Simulation summary

Calculations on an O atom (bonded to 1 In and 3 Ga; 2.76 Å from the defect) at an O vacancy holding one H (charge +1; as H on metal; the missing O was bonded to 3 In and 1 Zn; nearest metals In at 2.1 Å, In at 2.1 Å, In at 2.5 Å, Zn at 2.7 Å and Ga at 3.1 Å) in amorphous InGaZnO4 quenched at 3 K/ps with HSE06 on r2SCAN geometries (remark: such values missed their lab check; a learned potential made the glass) yield a NQCC C_Q for ¹⁷O of 2.73 MHz.